Calculated properties

RPBE ΔSCF on r2SCAN+rVV10 geometries gives a surface Co atom (bonded to 7 Si, and to S of the adsorbate; 0.4 Å below the adsorbate-free surface's top heavy atom) beside reacted SF4 (split into FS (on Co and Si) and 3 × F (on Si)) on adsorbate-free CoSi2(111) cut to expose an intact Si-Co-Si sandwich layer (areal coverage of 0.91 per square nanometer) (remark: its lab check passed, but had no case like this; other products may be lower) a ΔEB(Co 2p3/2) relative to the substrate line of 0.12 eV.
r2SCAN ΔSCF on r2SCAN+rVV10 geometries predicts that a surface Co atom (bonded to 9 Co, and to 2 C of the adsorbate; 0.2 Å above the adsorbate-free surface's top heavy atom) beside reacted AlEt3 (split into C4H10Al (on Co) and C2H5 (on Co)) on adsorbate-free Co(0001) (areal coverage of 1.19 per square nanometer) (remark: its lab check passed, but had no case like this; other products may be lower; about the mean of a spin-split line) has a ΔEB(Co 2p3/2) relative to the substrate line of -0.05 eV, an initial-state contribution to the Co 2p3/2 core-level shift relative to the substrate peak of -0.15 eV and a relaxation contribution to the Co 2p3/2 chemical shift with respect to the substrate peak of 0.10 eV.